Calculations on geversite (platinum diantimonide) (under biaxial strain of -1.5% in the (001) plane) with r2SCAN yield a frequency of the lowest Γ-point optical mode (negative values denote imaginary frequencies) of 80.47 cm^-1.